Compound  Symmetry  Case  Method  Remark  a_iso(²⁷Al) [MHz]  ²⁷Al dipolar hyperfine coupling b (A∥ = a_iso + 2b) [MHz]
alpha-Al2O3  #167  complex formed by the O vacancy and Al-site La, charge +1, spin 1/2, about C1 symmetry, nucleus: Al with 5 O at 1.81 to 1.96 Å, with the most spin  r2SCAN on HSE06 geometries  the isotropic part lacks core polarization  246  18.4
AlN  -  complex formed by Al-site Zr and Al-site Be, charge +1, spin 1/2, about C1 symmetry, nucleus: Al with 4 N at 1.87 to 1.89 Å, 1.88 Å from the atom with the most spin  r2SCAN on HSE06 geometries  the isotropic part lacks core polarization  -27.9  0.87